compound & symmetry & case & theory & remark & result \\
\hline
monoclinic HfO$_{2}$ & - & tungsten-on-hafnium substitution neighboring the hydrogen interstitial, charge +1, spin 1, about C1 symmetry, nucleus: Hf with 7 O at 2.04 to 2.25 Å, 3.36 Å from the atom with the most spin, the higher in isotropic coupling's size of 2 such & HSE06 & - & integrated spin magnetization in the atom's Voronoi volume 0.005 electrons; s-projected spin magnetization within the atom's PAW sphere 0.001 electrons; d-projected spin magnetization within the atom's PAW sphere 0.004 electrons \\
tetragonal TiSrO$_{3}$ & - & cadmium-on-titanium substitution, charge -1, spin 1/2, about C1 symmetry, nucleus: Cd with 6 O at 2.14 to 2.22 Å, part of the defect, 4.38 Å from the atom with the most spin & r2SCAN on HSE06 geometries & this charge is never the stable one; some of the distortion may be the host's own & integrated spin magnetization in the atom's Voronoi volume 0.037 electrons \\
4H-SiC & P63mc & S on C's site next to Ti on Si's site, 4H polytype, charge +1, spin 1/2, on the quasi-cubic site of C and the quasi-cubic site of Si, about Cs symmetry, nucleus: C with 4 Si at 1.87 to 1.89 Å, 4.05 Å from the atom with the most spin, mean of 2 alike & r2SCAN on HSE06 geometries & not fully relaxed & integrated spin magnetization in the atom's Voronoi volume 0.011 electrons \\
HfZrO4 & Pc & Al on Zr's site next to N on O's site, polar orthorhombic phase, Hf and Zr in alternate (001) planes, charge +3, spin 1/2, on the O site with 1 Hf and 2 Zr at a mean 2.11 Å, about C1 symmetry, nucleus: Hf with 7 O at 2.10 to 2.25 Å, 3.17 Å from the atom with the most spin & HSE06 & - & integrated spin magnetization in the atom's Voronoi volume 0.004 electrons; net p-electron spin within the atom's projector augmented-wave sphere 0.001 electrons; d-projected spin magnetization within the atom's PAW sphere 0.004 electrons \\
cassiterite (SnO$_{2}$) & - & chromium-on-tin substitution, charge 0, spin 1, about D2h symmetry, nucleus: Sn with 6 O at 2.05 to 2.08 Å, 3.16 Å from the atom with the most spin, mean of 2 alike & r2SCAN on HSE06 geometries & - & integrated spin magnetization in the atom's Voronoi volume 0.009 electrons \\
diamond cubic Si & - & germanium on a lattice site neighboring tellurium on a lattice site, charge +1, spin 1/2, about C3v symmetry, nucleus: Si with 3 Si at 2.33 to 2.34 Å and 1 Te at 2.64 Å, 4.39 Å from the atom with the most spin, mean of 3 alike & HSE06 & probably depends on the cell's size; sensitive to the k-mesh & integrated spin magnetization in the atom's Voronoi volume 0.082 electrons; s-projected spin magnetization within the atom's PAW sphere 0.002 electrons; net p-electron spin within the atom's projector augmented-wave sphere 0.027 electrons; d-projected spin magnetization within the atom's PAW sphere 0.001 electrons \\
zinc-blende GaP & F-43m, No. 216 & titanium-on-gallium substitution, charge 0, spin 1/2, about D2 symmetry, nucleus: P with 3 Ga at 2.35 to 2.37 Å and 1 Ti at 2.42 Å, 2.42 Å from the atom with the most spin, mean of 4 alike & r2SCAN on HSE06 geometries & - & integrated spin magnetization in the atom's Voronoi volume -0.001 electrons \\
wurtzite GaN & P63mc & Be on Ga's site next to Ca on Ga's site, charge -1, spin 1/2, about C1 symmetry, nucleus: Ga with 4 N at 1.92 to 1.96 Å, 1.96 Å from the atom with the most spin & PBEsol on HSE06 geometries & - & integrated spin magnetization in the atom's Voronoi volume -0.003 electrons \\
diamond (C) & - & arsenic on a lattice site neighboring nitrogen on a lattice site, charge +1, spin 1/2, about Cs symmetry, nucleus: C with 4 C at 1.53 to 1.55 Å, 2.33 Å from the atom with the most spin, mean of 2 alike & r2SCAN on HSE06 geometries & - & integrated spin magnetization in the atom's Voronoi volume 0.035 electrons \\
alpha-Ge & - & platinum on a lattice site, at the measured lattice, charge -1, spin 1/2, about Cs symmetry, nucleus: Ge with 1 Pt at 2.39 Å and 3 Ge at 2.44 to 2.49 Å, 2.39 Å from the atom with the most spin, mean of 2 alike & r2SCAN on HSE06 geometries & sensitive to the k-mesh & integrated spin magnetization in the atom's Voronoi volume 0.112 electrons \\
wurtzite AlN & P63mc & S on N's site next to Si on Al's site, charge +1, spin 1/2, about Cs symmetry, nucleus: Al with 4 N at 1.89 to 1.93 Å, 3.28 Å from the atom with the most spin & PBEsol on HSE06 geometries & - & integrated spin magnetization in the atom's Voronoi volume 0.018 electrons \\
hexagonal La$_{2}$O$_{3}$ & P-3m1, No. 164 & nitrogen-on-oxygen substitution neighboring a zirconium-on-lanthanum substitution, charge +3, spin 1/2, on the O site with 4 La at a mean 2.39 Å, about C1 symmetry, nucleus: La with 7 O at 2.31 to 2.94 Å and 1 N at 2.70 Å, 2.7 Å from the atom with the most spin & r2SCAN on HSE06 geometries & - & integrated spin magnetization in the atom's Voronoi volume 0.022 electrons \\